DFT results

With DFT (PBE), we obtain for the (010) surface of GeSnO4 [Cmmm] (10.0 Å film) an ionization potential (IP) of 7.2 eV.
Calculations on a 2D sheet of Ge2PBr [Pmn21, no. 31] (1 layer) with HSE06@PBE yield an ionization potential (IP) of 5.7 eV.
Calculations on La2InScO6 [R3, no. 146] with DFT (PBEsol) (remark: doubtful: the cell and its end members may not have kept one structure) yield a mixing enthalpy with respect to R3 In3ScO6 and R3 La3ScO6 of -66.86 meV atom⁻¹.
With DFT (PBE), we obtain for the (010) surface of ZrPtGe2 [Pmn21] (18.6 Å film) a calculated band gap of 0.0 eV.
With RPBE, we obtain for neutral interstitial Rb in Cs3Rb3Cl3IBr2 [Cmm2, no. 35] (36-atom cell, from the pure elements) (remark: doubtful: it includes the strain energy of another functional's geometry) a formation energy of 4.6 eV.
Calculations on WSiC2(11-20) surface [R3m, no. 160] (7.8 Å film) with r2SCAN meta-GGA yield an electron work function of 4.6 eV.
Calculations on Li replacing Pd in GdPd2P2 [I4/mmm, no. 139] (1 in 10) with DFT (PBE) yield a N(E) within ~0.4 eV of E_F of 0.522 states/eV per atom, a spin polarisation of the electronic states near the Fermi level of -43.69 %, a total spin moment per cell of 34.53 Bohr magnetons and a largest local magnetic moment (spin contribution) of 6.891 Bohr magnetons.
With HSE06@PBE, we obtain for ordered Sn0.5Si0.5O2(0 1 0) surface [Cmmm, no. 65] (6.5 Å film) an electron affinity χ of 5.7 eV.